Simulation summary

Q: What does ωB97M-V/C-PCM//B3LYP-D4 give for the aqueous cleavage of the Si-O bond of Si(OSiH3)3-OH (a cluster model of SiO2) by H3PO4 with H3O⁺ (3 further explicit waters, etchant at 1 mol/L, its parts already together, associative path) (remark: this method missed its lab check; the change with temperature is unreliable)?
A: The log10 k (Eyring, per bond, k in s⁻¹, 80 °C, 1 M preassociated etchant) is 1.5 and the log10 k (Eyring, per bond, k in s⁻¹, 160 °C, 1 M preassociated etchant) is 1.7.

Q: What does PBE0-D3(BJ)/SMD//B3LYP-D4 give for the reaction in which H2O2 in water oxidizes the indium–arsenic bond of the InAs model cluster In(OH)2(H2O)-AsH2 (3 extra explicit H2O, [etchant] = 1 M, multistep oxidation pathway) (remark: this method missed its lab check; the change with temperature is unreliable; B3LYP-D4 and ωB97M-V disagree, so the saddle may be misplaced; the metal has fewer neighbors than in many solids, so may react far more easily than its film; the metal may hold too few waters; ωB97M-V's barriers on metals are below measured ones)?
A: The log10 of the reaction rate per bond in 1/s from the Eyring equation at 80 °C with 1 M etchant is -2.7.

Task: estimate the r²SCAN-D4/SMD//B3LYP-D4 result for the reaction of liquid water with Si(GeH3)2(SiH3)-H (a cluster model of SiGe) that breaks the Si-H bond (pure water, 3 explicit water molecules added, via the associative pathway) (remark: this method missed its lab check; the change with temperature is unreliable).
Answer: log10 k (Eyring, per bond, k in s⁻¹, 80 °C, pure water) -6.1 and log10 k (Eyring, per bond, k in s⁻¹, 160 °C, pure water) -4.2

Task: estimate the LC-ωPBE-D3(BJ)/SMD//B3LYP-D4 result for the aqueous GeH2(SiH3)-SiH3 + NH2O⁻ reaction (Ge–Si cleavage, SiGe cluster model) (reactants plus 3 explicit H2O, etchant conc. 1 M, direct non-adduct route) (remark: this method missed its lab check; the change with temperature is unreliable; ωB97M-V's barriers for Ge and SiGe are far above those from measured etch rates).
Answer: log10 of the reaction rate per bond in 1/s from the Eyring equation at 80 °C with 1 M etchant -9.3

Task: estimate the LC-ωPBE-D3(BJ)/SMD//B3LYP-D4 result for the reaction of Si(OH)3-OH with the H2F3⁻ ion in water that breaks the Si-O bond (plus 3 explicit H2O, etchant conc. 1 M, proceeding associatively) (remark: this method missed its lab check; the change with temperature is unreliable).
Answer: log10 of the reaction rate per bond in 1/s from the Eyring equation at 80 °C with 1 M etchant 3.4

Task: estimate the r²SCAN-D4/SMD//B3LYP-D4 result for the aqueous In(OH)2(H2O)-OIn(OH)2(H2O) + OH⁻ reaction (In–O cleavage, In2O3 cluster model) (3 additional explicit water molecules, 1 M etchant, hydrolysis) (remark: this method missed its lab check; the change with temperature is unreliable; the metal has fewer neighbors than in many solids, so may react far more easily than its film; the metal may hold too few waters; ωB97M-V's barriers on metals are below measured ones; forms with a further bridge, which can be much lower, were left out).
Answer: log10 of the reaction rate per bond in 1/s from the Eyring equation at 80 °C with 1 M etchant 8.9

Task: estimate the PBE0-D3(BJ)/SMD//B3LYP-D4 result for the aqueous cleavage of the Si-Si bond of Si(OH)3-SiH3 (a cluster model of silicon) by HF2⁻ with NH4⁺ (3 further explicit waters, etchant at 1 mol/L, its parts already together, associative path) (remark: this method missed its lab check; the change with temperature is unreliable).
Answer: log10 k (Eyring, per bond, k in s⁻¹, 80 °C, 1 M preassociated etchant) -0.8

Task: estimate the ωB97M-V/C-PCM//B3LYP-D4 result for the aqueous-phase hydrolysis of the Si-Ge linkage by H3O⁺ in the SiH2(GeH3)-GeH3 cluster representing SiGe (reactants plus 3 explicit H2O, etchant conc. 1 M, direct non-adduct route) (remark: this method missed its lab check; the change with temperature is unreliable; probably too high, as the hydronium must stay beside the bond; ωB97M-V's barriers for Ge and SiGe are far above those from measured etch rates).
Answer: log10 of the reaction rate per bond in 1/s from the Eyring equation at 80 °C with 1 M etchant -16.5 and log10 of the reaction rate per bond in 1/s from the Eyring equation at 160 °C with 1 M etchant -13.0

Task: estimate the DLPNO-CCSD(T)/CBS//B3LYP-D4 plus ωB97M-V/SMD solvation result for the Si-Si bond-breaking attack of OH⁻(aq) on the Si(SiH3)2F-SiH3 cluster model of silicon (plus 3 explicit H2O, etchant conc. 1 M, proceeding associatively) (remark: this method missed its lab check; the change with temperature is unreliable; rough, as its top isn't a saddle).
Answer: log10 of the reaction rate per bond in 1/s from the Eyring equation at 80 °C with 1 M etchant 7.4

Q: What does PBE0-D3(BJ)/SMD//B3LYP-D4 give for the aqueous cleavage of the Ge-H bond of GeH(GeH3)2-H (a cluster model of germanium) by F⁻ (1 further explicit water, etchant at 1 mol/L, direct path with no adduct) (remark: this method missed its lab check; the change with temperature is unreliable; with so few waters the separated reactants lie too high, so the etchant seems too reactive; ωB97M-V's barriers for Ge and SiGe are far above those from measured etch rates)?
A: The log10 of the reaction rate per bond in 1/s from the Eyring equation at 80 °C with 1 M etchant is -10.1.

Task: estimate the r²SCAN-D4/SMD//B3LYP-D4 result for the aqueous cleavage of the Si-N bond of Si(OH)2-NH in the ring Si(OH)2NH(SiH2NH) (a cluster model of silicon nitride) by water (pure water, 3 explicit water molecules added, via the associative pathway) (remark: this method missed its lab check; the change with temperature is unreliable; ωB97M-V's Si-N barriers are far below those from measured etch rates).
Answer: log10 k (Eyring, per bond, k in s⁻¹, 80 °C, pure water) 6.4 and log10 k (Eyring, per bond, k in s⁻¹, 160 °C, pure water) 5.9

Task: estimate the r²SCAN-D4/SMD//B3LYP-D4 result for the aqueous oxidation of the Si-Si bond of SiH(OH)-SiH2 in the ring SiH(OH)(SiH2)3 (a cluster model of amorphous silicon) by peracetic acid (3 further explicit waters, etchant at 1 mol/L, multistep oxidation) (remark: this method missed its lab check; the change with temperature is unreliable).
Answer: log10 of the reaction rate per bond in 1/s from the Eyring equation at 80 °C with 1 M etchant 4.4

Q: What does r²SCAN-D4/SMD//B3LYP-D4 give for the aqueous cleavage of the Ge-O bond of Ge(OH)3-OSiH3 (a cluster model of SiGe's oxide) by acid hydrolysis with H3O⁺ (3 further explicit waters, etchant at 1 mol/L, associative path) (remark: this method missed its lab check; the change with temperature is unreliable; probably too high, as the hydronium must stay beside the bond)?
A: The log10 of the reaction rate per bond in 1/s from the Eyring equation at 80 °C with 1 M etchant is 3.1 and the log10 of the reaction rate per bond in 1/s from the Eyring equation at 160 °C with 1 M etchant is 3.0.

Q: What does PBE0-D3(BJ)/SMD//B3LYP-D4 give for the aqueous cleavage of the Si-H bond of SiH(SiH3)2-H (a cluster model of silicon) by HF2⁻ (4 further explicit waters, etchant at 1 mol/L, associative path) (remark: this method missed its lab check; the change with temperature is unreliable)?
A: The log10 of the reaction rate per bond in 1/s from the Eyring equation at 80 °C with 1 M etchant is 0.0.

Task: estimate the LC-ωPBE-D3(BJ)/SMD//B3LYP-D4 result for the aqueous cleavage of the In-O bond of In(OH)2(H2O)-OZn(OH)(H2O)2 (a cluster model of an oxide of In, Ga, Zn or Sn, such as IGZO or ITO) by water (microsolvated by 3 additional waters, hydrolysis in pure water) (remark: this method missed its lab check; the change with temperature is unreliable; the metal has fewer neighbors than in many solids, so may react far more easily than its film; the metal may hold too few waters; ωB97M-V's barriers on metals are below measured ones; forms with a further bridge, which can be much lower, were left out).
Answer: log10 k (Eyring, per bond, k in s⁻¹, 80 °C, pure water) 6.8 and log10 k (Eyring, per bond, k in s⁻¹, 160 °C, pure water) 6.2

Task: estimate the ωB97M-V/C-PCM//B3LYP-D4 result for aqueous Si–N bond cleavage in Si(NHSiH3)(NH2)2-NHSiH3 (Si3N4 cluster model) by H2O with the assistance of H3PO4 (plus 3 explicit H2O, etchant conc. 1 M, proceeding associatively) (remark: this method missed its lab check; the change with temperature is unreliable; probably overstates the barrier, as another protonated group would leave first; ωB97M-V's Si-N barriers are far below those from measured etch rates).
Answer: log10 of the reaction rate per bond in 1/s from the Eyring equation at 80 °C with 1 M etchant 5.0 and log10 of the reaction rate per bond in 1/s from the Eyring equation at 160 °C with 1 M etchant 5.4

Task: estimate the r²SCAN-D4/SMD//B3LYP-D4 result for Si cluster model Si(OH)3-SiH3 undergoing Si-Si oxidation by aqueous peroxyacetic acid (3 extra explicit H2O, [etchant] = 1 M, multistep oxidation pathway) (remark: this method missed its lab check; the change with temperature is unreliable).
Answer: log10 of the reaction rate per bond in 1/s from the Eyring equation at 80 °C with 1 M etchant 0.1

Task: estimate the DLPNO-CCSD(T)/CBS//B3LYP-D4 plus ωB97M-V/SMD solvation result for the aqueous cleavage of the Ge-H bond of Ge(SiH3)3-H (a cluster model of SiGe) by water (3 further explicit waters, in pure water, direct path with no adduct) (remark: this method missed its lab check; the change with temperature is unreliable; ωB97M-V's barriers for Ge and SiGe are far above those from measured etch rates).
Answer: log10 k (Eyring, per bond, k in s⁻¹, 80 °C, pure water) -20.3 and log10 k (Eyring, per bond, k in s⁻¹, 160 °C, pure water) -15.5

Q: What does r²SCAN-D4/SMD//B3LYP-D4 give for OH⁻-mediated Si–N bond breaking in the Si(NH2)2F-NH2 cluster model of silicon nitride in water (plus 3 explicit H2O, etchant conc. 1 M, proceeding associatively) (remark: this method missed its lab check; the change with temperature is unreliable; ωB97M-V's Si-N barriers are far below those from measured etch rates)?
A: The log10 of the reaction rate per bond in 1/s from the Eyring equation at 80 °C with 1 M etchant is 2.6.

Task: estimate the LC-ωPBE-D3(BJ)/SMD//B3LYP-D4 result for HCl-mediated Si–N bond cleavage in the Si(NHSiH3)2F-NHSiH3 cluster model of SiN_x in water (associative route in 1 M pre-associated etchant with 3 extra explicit solvent waters) (remark: this method missed its lab check; the change with temperature is unreliable; ωB97M-V's Si-N barriers are far below those from measured etch rates).
Answer: log10 k (Eyring, per bond, k in s⁻¹, 80 °C, 1 M preassociated etchant) -0.5

Task: estimate the PBE0-D3(BJ)/SMD//B3LYP-D4 result for aqueous Si-C bond breaking with water as the reactant (Si(OH)3-CH2SiH3 cluster for SiC or SiCO) (pure water, 4 explicit water molecules added, via the associative pathway) (remark: this method missed its lab check; the change with temperature is unreliable).
Answer: log10 k (Eyring, per bond, k in s⁻¹, 80 °C, pure water) -14.3 and log10 k (Eyring, per bond, k in s⁻¹, 160 °C, pure water) -11.3

Q: What does PBE0-D3(BJ)/SMD//B3LYP-D4 give for aqueous-phase Ge–H bond breaking by the OH⁻ ion in GeH(GeH3)F-H (a molecular model of germanium) (plus 3 explicit H2O, etchant conc. 1 M, proceeding associatively) (remark: this method missed its lab check; the change with temperature is unreliable; rough, as its top isn't a saddle; ωB97M-V's barriers for Ge and SiGe are far above those from measured etch rates)?
A: The log10 of the reaction rate per bond in 1/s from the Eyring equation at 80 °C with 1 M etchant is -2.7.

Q: What does r²SCAN-D4/SMD//B3LYP-D4 give for the aqueous cleavage of the Si-Si bond of Si(SiH3)2(OH)-SiH3 (a cluster model of silicon) by HF2⁻ (4 further explicit waters, etchant at 1 mol/L, associative path) (remark: this method missed its lab check; the change with temperature is unreliable)?
A: The log10 of the reaction rate per bond in 1/s from the Eyring equation at 80 °C with 1 M etchant is 0.6.

Task: estimate the PBE0-D3(BJ)/SMD//B3LYP-D4 result for the Si-Si bond-breaking attack of HF2⁻(aq) on the SiHF2-SiH3 cluster model of silicon (plus 3 explicit H2O, etchant conc. 1 M, proceeding associatively) (remark: this method missed its lab check; the change with temperature is unreliable).
Answer: log10 of the reaction rate per bond in 1/s from the Eyring equation at 80 °C with 1 M etchant 1.7

Q: What does ωB97M-V/C-PCM//B3LYP-D4 give for the aqueous cleavage of the Si-Si bond of SiH-Si under the dimer of a nine-atom cage cut from Si(100) and capped with H (a cluster model of silicon) by HF (3 further explicit waters, etchant at 1 mol/L, direct path with no adduct) (remark: this method missed its lab check; the change with temperature is unreliable; rough, as its top isn't a saddle)?
A: The log10 of the reaction rate per bond in 1/s from the Eyring equation at 80 °C with 1 M etchant is -7.8.

Q: What does LC-ωPBE-D3(BJ)/SMD//B3LYP-D4 give for the aqueous cleavage of the Ga-O bond of [Ga(OH)3-OSi(OH)3]⁻ (a cluster model of a silicate of Ga) by water (3 further explicit waters, in pure water, hydrolysis) (remark: this method missed its lab check; the change with temperature is unreliable; the metal has fewer neighbors than in many solids, so may react far more easily than its film; the metal may hold too few waters; ωB97M-V's barriers on metals are below measured ones; forms with a further bridge, which can be much lower, were left out)?
A: The log10 k (Eyring, per bond, k in s⁻¹, 80 °C, pure water) is 0.4 and the log10 k (Eyring, per bond, k in s⁻¹, 160 °C, pure water) is 0.8.

Task: estimate the LC-ωPBE-D3(BJ)/SMD//B3LYP-D4 result for the aqueous cleavage of the Ge-O bond of Ge(GeH3)3-OH (a cluster model of germanium) by HF with H3O⁺ (associative route in 1 M pre-associated etchant with 3 extra explicit solvent waters) (remark: this method missed its lab check; the change with temperature is unreliable).
Answer: log10 k (Eyring, per bond, k in s⁻¹, 80 °C, 1 M preassociated etchant) 9.1

Q: What does LC-ωPBE-D3(BJ)/SMD//B3LYP-D4 give for the aqueous cleavage of the Ga-N bond of [Ga(OH)3-NH2]⁻ (a cluster model of GaN in an alkali) by water (microsolvated by 3 additional waters, hydrolysis in pure water) (remark: this method missed its lab check; the change with temperature is unreliable; the metal has fewer neighbors than in many solids, so may react far more easily than its film; the metal may hold too few waters; ωB97M-V's barriers on metals are below measured ones)?
A: The log10 k (Eyring, per bond, k in s⁻¹, 80 °C, pure water) is 12.3 and the log10 k (Eyring, per bond, k in s⁻¹, 160 °C, pure water) is 12.7.

Task: estimate the LC-ωPBE-D3(BJ)/SMD//B3LYP-D4 result for Si–Si bond cleavage in the silicon cluster model Si(SiH3)F2-SiH3 by two HF molecules in aqueous solution (associative route in 1 M pre-associated etchant with 3 extra explicit solvent waters) (remark: this method missed its lab check; the change with temperature is unreliable).
Answer: log10 k (Eyring, per bond, k in s⁻¹, 80 °C, 1 M preassociated etchant) -4.6

Q: What does PBE0-D3(BJ)/SMD//B3LYP-D4 give for the aqueous cleavage of the Hf-N bond of Hf(OH)3-NHHf(OH)3 (a cluster model of the oxidised surface of a nitride of Hf) by HF2⁻ (3 further explicit waters, etchant at 1 mol/L, a path on which the metal first binds the new group) (remark: this method missed its lab check; the change with temperature is unreliable; the metal has fewer neighbors than in many solids, so may react far more easily than its film; the metal may hold too few waters; ωB97M-V's barriers on metals are below measured ones; forms with a further bridge, which can be much lower, were left out)?
A: The log10 of the reaction rate per bond in 1/s from the Eyring equation at 80 °C with 1 M etchant is -0.1.

Task: estimate the PBE0-D3(BJ)/SMD//B3LYP-D4 result for the aqueous cleavage of the Si-O bond of Si(OH)2F-OSi(OH)3 (a cluster model of SiO2) by water (helped by acetic acid) (plus 3 explicit H2O, etchant conc. 1 M, proceeding associatively) (remark: this method missed its lab check; the change with temperature is unreliable).
Answer: log10 of the reaction rate per bond in 1/s from the Eyring equation at 80 °C with 1 M etchant 3.6

Task: estimate the ωB97M-V/C-PCM//B3LYP-D4 result for wet-chemical Si-H bond oxidation by aqueous H2O2 in a Si(GeH3)F2-H cluster representing SiGe (3 extra explicit H2O, [etchant] = 1 M, multistep oxidation pathway) (remark: this method missed its lab check; the change with temperature is unreliable; probably too high, as this functional overestimates saddles with a long O-O bond).
Answer: log10 of the reaction rate per bond in 1/s from the Eyring equation at 80 °C with 1 M etchant -3.9